Compound & Symmetry & System & Method & Result \\
\hline
TaTiNb22 & C2/m & - & GGA-PBEsol & average volume per atom 17.5 Å³/atom \\
trigonal Pd6 Sn1 Te2 & P31m & Br on the Te site, 1 in every 12 substituted & r²SCAN & density of states within about 0.4 eV of the Fermi energy 0.417 states/eV per atom \\
monoclinic Al1 N2 Sc1 & P2/m & neutral Sc vacancy defect (site 1 of 2), calculated in a cell of 24 atoms & HSEsol & calculated largest E_g near the Fermi energy 0.974 eV; calculated HOMO-LUMO gap 0.000 eV; net spin magnetic moment per cell 2.999 μ_B; largest atomic spin magnetic moment 0.480 μ_B \\
tetragonal Ba2 O4 Pb1 Pd1 & I4/mmm & - & GGA-PBEsol & average volume per atom 17.2 Å³/atom \\